Simulation summary

According to DFT (r2SCAN), monoclinic La$_4$FeAg [C2/c, #15] has a per-atom electron population of the occupied Ag(4d) states of 9.7 and a band center ε_4d − E$_F$ of occupied Ag states of -5.07 eV. According to DFT (r2SCAN), 237Np Mössbauer spectroscopy of cubic NpSn$_3$ [Pm-3m, #221] has an isomer shift (IS) at the Np site relative to NpAl$_2$ of 22 mm/s. According to DFT (r2SCAN), Sr2Pd4InAs3 [P-4m2] has a hyperbolic bandwidth of 0.00 eV and an average interband ε₂ between 800 and 2500 nm of 30. According to DFT (r2SCAN), CaCuZnAl [R3m] has a C$_{abs}$/V of a small sphere in water (400–700 nm) of 29 μm²/μm³ and a C$_{abs}$/V of a small sphere in water (700–1350 nm) of 5.9 μm²/μm³. At the DFT (r2SCAN) level, orthorhombic La$_2$Pd$_5$Ga$_4$ [Fmmm, #69] shows a real permittivity ε′ at 633 nm of -3.8 and an ε$_2$ at 633 nm of 13. According to DFT (r2SCAN), orthorhombic HfTaB$_2$ [Amm2, #38] has a per-atom electron population of the occupied Hf(5d) states of 3.0, a band center ε_5d − E$_F$ of occupied Hf states of -2.66 eV, a per-atom electron population of the occupied Ta(5d) states of 3.9, a band center ε_5d − E$_F$ of occupied Ta states of -2.58 eV, a per-atom electron population of the occupied B(2p) states of 2.5 and a band center ε_2p − E$_F$ of occupied B states of -3.94 eV. According to DFT (r2SCAN), tetragonal BaAuAlSn$_2$ [I4mm, #107] has a dip position in the reflection spectrum of 440 nm and a R$_{min}$ at the reflectivity dip of 52 %. According to DFT (r2SCAN), tetragonal Ta$_5$AlSi$_2$ [I4/mcm, #140] has a Fermi-level DOS projected onto Ta 5d orbitals (per eV per Ta atom) of 0.28, a Fermi-level DOS projected onto Al 3p orbitals (per eV per Al atom) of 0.034 and a Fermi-level DOS projected onto Si 3p orbitals (per eV per Si atom) of 0.049. At the DFT (r2SCAN) level, monoclinic Zn$_2$Sn$_3$O$_8$ [C2/m, #12] shows a C46 of -32.6 GPa. According to DFT (r2SCAN), hexagonal Co$_2$TiSn [P6$_3$/mmc, #194] has a C$_{abs}$/V of a small sphere in water (400–700 nm) of 9.3 μm²/μm³ and a C$_{abs}$/V of a small sphere in water (700–1350 nm) of 2.7 μm²/μm³. At the DFT (r2SCAN) level, orthorhombic CaYRh$_2$In$_4$ [Amm2, #38] shows an imaginary part of the interband dielectric function at 0.5 eV of 49, an imaginary part of the interband dielectric function at 0.75 eV of 42, an imaginary part of the interband dielectric function at 1 eV of 27, an imaginary part of the interband dielectric function at 1.25 eV of 26, an imaginary part of the interband dielectric function at 1.5 eV of 18 and an imaginary part of the interband dielectric function at 2 eV of 14. According to DFT (r2SCAN), monoclinic Ba$_8$SrPt$_4$ [C2/m, #12] has a first-neighbor distance r(Ba–Pt) of 3.13 Å and a nearest-neighbour spacing d(Sr–Sr) of 4.60 Å. According to r2SCAN shifted to the HSE06 gap, monoclinic LiBe$_2$PH$_2$ [P2$_1$/m, #11] has a principal refractive index at 589 nm (axis inclined 28° to c) of 2.17, an index of refraction for b-polarized light (589 nm) of 2.34 and a refractive index at 589 nm in a direction 55° from the a axis of 2.35. At the DFT (r2SCAN) level, hexagonal CaZnGe [P-6m2, #187] shows a CIELAB lightness of 78, a CIELAB a* of -5, a yellowness (b*) of 7 and a CIELAB chroma C* of 9. According to DFT (r2SCAN), rhombohedral YScMg$_2$Ag$_4$ [R-3m, #166] has a volume of 20 A^3/atom. According to DFT (r2SCAN), Bi2CuO4 [I4/mmm] has a bulk elastic modulus of 147 GPa. At the DFT (r2SCAN) level, Sr2RhInN [P4/mmm] shows a volume of 23 A^3/atom. According to r2SCAN+rVV10, monoclinic C$_3$H$_{16}$As$_2$N$_2$O$_8$ [C2/c, #15] has a per-atom electron population of the occupied As(4p) states of 1.2, an occupied As 4p band centre relative to the VBM of -4.31 eV, a per-atom electron population of the occupied O(2p) states of 5.0, an occupied O 2p band centre relative to the VBM of -2.06 eV, a per-atom electron population of the occupied N(2p) states of 4.0 and an occupied N 2p band centre relative to the VBM of -6.11 eV. At the DFT (r2SCAN) level, RhPd7Pt4 [P-3m1] shows a net magnetic moment μ of 0.4 μB per atom. According to r2SCAN+rVV10, orthorhombic CsYbGaS$_3$ [Cmcm, #63] has a net magnetic moment μ of 0.0 μB per atom. At the r2SCAN+rVV10 level, monoclinic InZr$_2$S$_4$ [P2/m, #10] shows a Fermi-level DOS projected onto In 5s orbitals (per eV per In atom) of 0.034, a Fermi-level DOS projected onto In 5p orbitals (per eV per In atom) of 0.24, a Fermi-level DOS projected onto Zr 4d orbitals (per eV per Zr atom) of 0.83 and a Fermi-level DOS projected onto S 3p orbitals (per eV per S atom) of 0.095. According to DFT (r2SCAN), rhombohedral AgAsO$_3$ [R-3, #148] has a bulk elastic modulus of 128 GPa. At the DFT (r2SCAN) level, tetragonal Y$_3$Rh$_2$Ag [P4/mmm, #123] shows a hyperbolic bandwidth of 0.00 eV and an average interband ε₂ between 800 and 2500 nm of 26. According to DFT (r2SCAN), rhombohedral Fe$_3$Co$_2$ [R-3m, #166] has an E$_f$ of -0.2 eV/atom.